Computed values

crystal & system & theory & remark & result \\
\hline
the reactant complex of the gas-phase protolysis Ti(OH)3Br + H2O → Ti(OH)4 + HBr & singlet & PBE0-D3(BJ)//ωB97X-D3(BJ) & not checked against measurements & enthalpy minus the summed enthalpies of the isolated reactants, all at 298 K -35.2 kJ mol⁻¹ \\
bare Al(111) & surface Al atom (bonded to 6 Al, and to N of the adsorbate; 0.6 Å above the adsorbate-free surface's top heavy atom; one of 2 alike) beside intact adsorbed Zr(NMe2)4, coverage 0.91 per nm² & r²SCAN ΔSCF on r²SCAN+rVV10 geometries & its lab check passed, but had no case like this & Al 2p3/2 binding energy (referenced to the Fermi level, calibrated to one measured line) 72.93 eV; XPS chemical shift of Al 2p3/2 from the substrate component 0.28 eV; initial-state contribution to the Al 2p3/2 core-level shift relative to the substrate peak 0.24 eV; Al 2p3/2 final-state shift vs. the substrate line 0.04 eV \\
ferroelectric o-phase (Pca21) Hf$_{0.5}$Zr$_{0.5}$O$_2$ (001) layer between two grounded N-terminated HfN (111) contacts & t$_{FE}$ = 8 cation layers, ordered cations, B1-HfN strained to the FE lattice, abrupt monodomain model, P vs. cubic fluorite & PBEsol on r²SCAN+rVV10 geometries & the same calculation in r2SCAN+rVV10 missed its lab check; the electrode is strained by up to 5.3%; an electrode reconstructed; sensitive to spin; includes any change in the interface's bonding & n-type SBH difference between polarization states (away from minus toward the electrode) 0.64 eV \\
second transition state in the aqueous cleavage of the Sn-O bond of Sn(CH3)(OH)2-OSn(OH)2CH3 (a cluster model of a tin-oxo resist) by HF with H3O⁺ & 3 further explicit waters, etchant at 1 mol/L, its parts already together, a path on which the metal first binds the new group; at this point: Sn-O breaks and H transfer & B3LYP-D4/C-PCM & - & Sn–O(leaving group) distance 2.886 angstrom; magnitude of the imaginary vibrational frequency 105 1/cm \\